Q: What does optB88-vdW//rev-vdW-DF2 give for the reaction Ir(Me-amd)(CO)2* → Ir(CH3NC(CH3)NCH2)(CO)2* + H* on Ir(111) precovered with 11.2 Al per nm² (1.61 nm² cell, Me-amd: N,N'-dimethylacetamidinate) (remark: the same calculation in rev-vdW-DF2 missed its lab check on clean surfaces' barriers; the surface itself rearranges; an adsorbed state may be short-lived; the barrier may be far too high, as the path may not begin at the reactant's lowest pose; the search may have missed a lower arrangement of the layer; only an estimate, as no saddle converged)?
A: The energy barrier for the surface reaction from the adsorbed initial state is 1.42 eV.